sodium nickel oxide Na<sub>2</sub>NiO<sub>2</sub> [Cmc2<sub>1</sub>, no. 36]
functional: HSE06+D3
remark: with a line 89% as strong at 516 cm⁻¹
position of the strongest Raman peak (HSE06): 154 cm⁻¹

orthorhombic-I ZrO2 [Pbca]
functional: HSE06+D3
remark: with a line 76% as strong at 561 cm⁻¹
position of the strongest Raman peak (HSE06): 354 cm⁻¹

cesium tin telluride Cs<sub>2</sub>SnTe<sub>4</sub> [Pnma, no. 62]
functional: HSE06+D3
remark: with a line 72% as strong at 157 cm⁻¹
position of the strongest Raman peak (HSE06): 126 cm⁻¹

bismuth nickel oxide Bi<sub>2</sub>NiO<sub>6</sub> [P312, no. 149]
functional: DFT-HSE06
position of the strongest Raman peak (HSE06): 618 cm⁻¹
Raman scattering efficiency of the strongest peak above 50 cm⁻¹ (HSE06): 8992.6 10⁻⁹ per cm and steradian
total Raman dS/dΩ (HSE06, non-LO modes with ω > 50 cm⁻¹): 19789.9 10⁻⁹ per cm and steradian
fraction of the total integrated Raman intensity in the strongest peak (HSE06): 45 %
highest Γ-point phonon frequency without LO–TO splitting (HSE06): 618 cm⁻¹

SrCu3Sn4O12 [Im-3]
functional: DFT-HSE06
remark: with a line 72% as strong at 421 cm⁻¹
position of the strongest Raman peak (HSE06): 502 cm⁻¹

SrBiO2Cl [Cmcm]
functional: DFT-HSE06
remark: with a line 93% as strong at 179 cm⁻¹
position of the strongest Raman peak (HSE06): 560 cm⁻¹

tungsten disulfide [R3m, no. 160]
functional: HSE06+D3
remark: with a line 73% as strong at 376 cm⁻¹
position of the strongest Raman peak (HSE06): 450 cm⁻¹

ferric titanate [Cmcm, no. 63]
functional: DFT-HSE06
remark: with a line 91% as strong at 347 cm⁻¹
position of the strongest Raman peak (HSE06): 671 cm⁻¹

calcium copper tin oxide CaCu<sub>3</sub>Sn<sub>4</sub>O<sub>12</sub> [Im-3, no. 204]
functional: DFT-HSE06
remark: with a line 97% as strong at 517 cm⁻¹
position of the strongest Raman peak (HSE06): 416 cm⁻¹

orthorhombic yttrium cobaltite
functional: DFT-HSE06
remark: with a line 82% as strong at 196 cm⁻¹
position of the strongest Raman peak (HSE06): 227 cm⁻¹

magnesium zirconate [R-3, no. 148]
functional: DFT-HSE06
position of the strongest Raman peak (HSE06): 668 cm⁻¹
Raman scattering efficiency of the strongest peak above 50 cm⁻¹ (HSE06): 71.7 10⁻⁹ per cm and steradian
total Raman dS/dΩ (HSE06, non-LO modes with ω > 50 cm⁻¹): 220.6 10⁻⁹ per cm and steradian
fraction of the total integrated Raman intensity in the strongest peak (HSE06): 32 %
highest Γ-point phonon frequency without LO–TO splitting (HSE06): 668 cm⁻¹

BaMg2Bi2 [P-3m1]
functional: DFT-HSE06
remark: with a line 90% as strong at 52 cm⁻¹
position of the strongest Raman peak (HSE06): 202 cm⁻¹